First-principles data

[PBEsol] Cu2Al3 (P-3m1), Pd substituting for Cu, 1 in 12 (remark: doubtful): substitution energy E_sub = -1.74 eV
[r2SCAN+SOC] AsLaPt (110) surface (I41md), 7.4 Å film: E_vac − E_CBM = 3.48 eV
[r²SCAN] AgInSn (110) surface (F-43m), 11.7 Å film: surface energy σ = 0.58 J m-2
[vdW-DF3-opt1] La8As3Se5 (R-3m), I substituting for Se (site 1 of 3), 1 in 10: density of states within about 0.4 eV of the Fermi energy = 0.492 states/eV per atom
[WC] Al4MgPd3Y2 (P-4m2), neutral V_Al defect (site 3 of 3), 30-atom cell: density of states within about 0.4 eV of the Fermi energy = 0.599 states/eV per atom
[r²SCAN] IrPd3Sc4 (P4/mmm): density of states within about 0.4 eV of the Fermi energy = 0.603 states/eV per atom
[OFR2] Ti4Cu3O12 (Im-3), neutral Cu vacancy, 38-atom cell: density of states within about 0.4 eV of the Fermi energy = 0.471 states/eV per atom
[PET-OMat-S (machine-learned potential)] InMnTiS3 (Cmcm), neutral In vacancy, 36-atom cell, from the pure elements (remark: not the ground state): formation energy = 0.16 eV